Computed values

According to MN15-L, Zr3Pt3Al2Ga (Amm2) has a DOS within ~0.2 eV of EF of 0.327 states/eV per atom. At the vdW-DF2 level, NiV2S6 (C2/m) shows a DOS within ~0.2 eV of EF of 0.616 states/eV per atom.